Computed values

PBE+U predicts that monoclinic TaCoCa2O6 (P2_1/m) has a volume per atom of 11.9 Å^3/atom.
PET-OMAD-S (machine-learned potential) predicts that tetragonal WSnS5 (I4mm) has a single-crystal elastic constant C11 of 6.52 GPa, a single-crystal elastic constant C12 of 75.70 GPa, a single-crystal elastic constant C13 of 4.82 GPa, a single-crystal elastic constant C33 of 7.38 GPa and a single-crystal elastic constant C44 of 1.35 GPa.
PBE+D4 predicts that In6GaAlN8 (P3m1) (-1.5% uniaxial strain along [0001]) has a directional harmonic mean hole mass ⟨1/m_h*⟩⁻¹ of 0.177 m0.
DFT (LDA) predicts that Sc2YAlO6 (R3) has an E_form of -3.79 eV atom⁻¹.